Task: estimate the LAK + Landauer transport result for F at the Σ5(001) twist GB in fcc Rh (substituting for Rh, 2.77 solute atoms per nm²) (remark: the same calculation in r2SCAN missed its lab check on pure metals' clean boundaries; the solute changed the boundary's structure; may not be converged).
Answer: specific resistance added to the clean boundary's 0.11 fΩ m², specific resistance 0.485 fΩ m², mean electron reflection probability 53.8 % and Landauer conductance per area 1.108 ×10¹⁵ S/m²

Q: What does r2SCAN + Landauer transport give for Ru-decorated Σ5 (310)[001] symmetric tilt GB in face-centred cubic Cu (substituting for Cu, 2.47 solute atoms per nm²) (remark: this method missed its lab check on pure metals' clean boundaries; what a magnetic solute adds depends strongly on the functional; the functionals differ on the solute's moment; may not be converged)?
A: The specific resistance added to the clean boundary's is 0.24 fΩ m², the specific resistance is 0.393 fΩ m², the mean electron reflection probability is 31.0 % and the Landauer conductance per area is 0.7889 ×10¹⁵ S/m².

Task: estimate the PBEsol + Landauer transport result for nickel incorporated on aluminum sites at the Σ9 symmetric tilt GB (plane (221), rotation axis [1-10]) in CsCl-type NiAl (4.06 solute atoms per nm²) (remark: the same calculation in r2SCAN missed its lab check on pure metals' clean boundaries; a lower structure may exist; may not be converged).
Answer: specific resistance added to the clean boundary's 0.1 fΩ m², specific resistance 1.16 fΩ m², mean electron reflection probability 55.2 % and Landauer conductance per area 0.4766 ×10¹⁵ S/m²

Task: estimate the LAK + Landauer transport result for the MnP-type NiSi (110) twin boundary with Co in place of Ni (1.47 solute atoms per nm²) (remark: the same calculation in r2SCAN missed its lab check on pure metals' clean boundaries; the solute hardly binds there; the solute's site lies off the boundary plane; may not be converged).
Answer: specific resistance added to the clean boundary's -0.020 fΩ m², specific resistance 1.16 fΩ m², mean electron reflection probability 41.1 % and Landauer conductance per area 0.3531 ×10¹⁵ S/m²

Task: estimate the PBEsol + Landauer transport result for Cl_Cu substitution at the (101)[010] STGB in θ-CuAl2 (4.34 solute atoms per nm²) (remark: the same calculation in r2SCAN missed its lab check on pure metals' clean boundaries; a lower structure of the clean boundary exists; the solute changed the boundary's structure).
Answer: specific resistance added to the clean boundary's 0.246 fΩ m², specific resistance 0.884 fΩ m², mean electron reflection probability 47.2 % and Landauer conductance per area 0.5337 ×10¹⁵ S/m²

Q: What does r2SCAN + Landauer transport give for Ru at the grain boundary of a Σ13 (510)[001] symmetric tilt bicrystal of bcc Mo (substituting for Mo, 1.32 solute atoms per nm²) (remark: this method missed its lab check on pure metals' clean boundaries; may not be converged)?
A: The specific resistance added to the clean boundary's is -0.004 fΩ m², the specific resistance is 0.584 fΩ m², the mean electron reflection probability is 41.9 % and the Landauer conductance per area is 0.7169 ×10¹⁵ S/m².

Task: estimate the PBEsol + Landauer transport result for C_i at the asymmetric 70° GB (10 -6 -4 1)/(8 -6 -2 -9), hcp Ru (site ranked 19 of 94 from the most stable by a learned potential, 0.99 solute atoms per nm²) (remark: the same calculation in r2SCAN missed its lab check on pure metals' clean boundaries).
Answer: specific resistance added to the clean boundary's 0.078 fΩ m², specific resistance 0.841 fΩ m², mean electron reflection probability (incident from the (10 -6 -4 1) grain) 54.1 %, mean electron reflection probability (incident from the (8 -6 -2 -9) grain) 59.7 % and Landauer conductance per area 0.6769 ×10¹⁵ S/m²

Task: estimate the LAK + Landauer transport result for C at the Σ11 (113)[1-10] STGB in fcc Ir (interstitial, 8.16 solute atoms per nm²) (remark: the same calculation in r2SCAN missed its lab check on pure metals' clean boundaries).
Answer: specific resistance added to the clean boundary's 0.392 fΩ m², specific resistance 0.693 fΩ m², mean electron reflection probability 58.2 % and Landauer conductance per area 0.8399 ×10¹⁵ S/m²

Task: estimate the r2SCAN + Landauer transport result for Si substituting for Ru at the Σ9 (221)[1-10] symmetric tilt grain boundary in CsCl-type RuAl (1.25 solute atoms per nm²) (remark: this method missed its lab check on pure metals' clean boundaries; may not be converged).
Answer: specific resistance added to the clean boundary's 0.27 fΩ m², specific resistance 1.12 fΩ m², mean electron reflection probability 60.7 % and Landauer conductance per area 0.5416 ×10¹⁵ S/m²

Task: estimate the PBEsol + Landauer transport result for Cl substituting for Co at the Σ9 (221)[1-10] symmetric tilt grain boundary in fluorite CoSi2 (2.36 solute atoms per nm²) (remark: the same calculation in r2SCAN missed its lab check on pure metals' clean boundaries; the solute changed the boundary's structure; may not be converged).
Answer: specific resistance added to the clean boundary's 1.4 fΩ m², specific resistance 3.29 fΩ m², mean electron reflection probability 73.0 % and Landauer conductance per area 0.2216 ×10¹⁵ S/m²

Task: estimate the LAK + Landauer transport result for oxygen as an interstitial impurity at the asymmetric 35.4° Σ27 boundary (1 -4 1)∥(-11 -4 5) of bcc tungsten (site ranked 29 of 88 from the most stable by a learned potential, 0.78 solute atoms per nm²) (remark: the same calculation in r2SCAN missed its lab check on pure metals' clean boundaries; the solute changed the boundary's structure).
Answer: specific resistance added to the clean boundary's 0.090 fΩ m², specific resistance 1.75 fΩ m², mean electron reflection probability (incident from the (1 -4 1) grain) 57.5 %, mean electron reflection probability (incident from the (-11 -4 5) grain) 55.8 % and Landauer conductance per area 0.3246 ×10¹⁵ S/m²

Q: What does PBEsol + Landauer transport give for Co replacing Si at the (011) twin boundary of C54-type TiSi2 (3.53 solute atoms per nm², with a the shortest axis and c the longest) (remark: the same calculation in r2SCAN missed its lab check on pure metals' clean boundaries; what a magnetic solute adds depends strongly on the functional; the functionals differ on the solute's moment; may not be converged; its magnetic state is unsure)?
A: The specific resistance added to the clean boundary's is 1.14 fΩ m², the specific resistance is 1.92 fΩ m², the mean electron reflection probability is 54.0 % and the Landauer conductance per area is 0.2810 ×10¹⁵ S/m².